Calculated properties

Calculations on NaInS2 (R-3m) with PBEsol yield a lowest optical phonon at the zone centre (negative if imaginary) of 121.8 cm⁻¹, a mean electronic relative permittivity of 6.010, a long-wavelength refractive index (mean over directions) of 2.451 and a birefringence (extraordinary less ordinary index) of -0.361.

With PBE, we obtain for SnGeSiN4 (Pm, monoclinic) (+4.5% (100) biaxial strain) a lattice constant a of 8.044 Å, a lattice constant b of 3.288 Å, a lattice constant c of 8.639 Å, a density of 4.688 g/cm³, a mean distance to the nearest neighbour of 1.853 Å and a shortest distance from Sn to its first shell of neighbours of 2.024 Å.

Calculations on Zr3VB4 (Pm) with PBE yield a density of 6.111 g/cm³, a mean distance to the nearest neighbour of 2.130 Å, a lattice constant a of 4.929 Å, a lattice constant b of 3.170 Å, a lattice constant c of 6.402 Å and a β of the conventional cell of 92.16 °.

Calculations on ScInN2 (Pna21, orthorhombic) with PBE yield an energy relative to the P3m1 structure of -4.25 meV/atom.

Calculations on Al4GaSb5 (R3m, rhombohedral) with TPSS yield a calculated band gap of 0.81 eV. In experiments on Al0.8Ga0.2Sb (alloy, F-43m), the band gap is 1.49 eV (300 K, cast ingot, p-type 8.6e17 to 2.8e18 cm-3, optical).

With LDA, we obtain for AlNb4N5 (R-3m, rhombohedral) a calculated band gap of 0.00 eV.

Calculations on TaTi3Si4 (Pmmm, orthorhombic) with TPSS yield a calculated band gap of 0.00 eV.

With HSE06, we obtain for a sheet of BN (+3% biaxial strain in its plane) a calculated smallest direct gap of 5.856 eV.